Compound, Case, Method, Remark, Result
wurtzite AlN with In on 16.7% of the cation sites, "(0001) film at +2% biaxial strain, one quasi-random Al40In8N48 cell, lowest unconstrained path found for polarization reversal in 48 formula units", HSE06 on r²SCAN+rVV10 geometries, not checked against measurements, ΔE_sw (switching barrier) 81.9 meV per formula unit
"Hf0.5Zr0.5O2:Sc (Pca2₁, 12.5% cation-site substitution, 3.12% of O sites vacant for charge balance)", "zero stress, one Hf14Zr14Sc4O62 SQS supercell, coherent switching path through the t-phase", PBEsol, not checked against measurements, "ΔE_sw (switching barrier) 22.8 meV per formula unit; ΔE(reversed − initial), same dopant site occupancy 6.4 meV per formula unit; spontaneous polarization P_s (half the switched charge along c) 42.3 μC/cm²"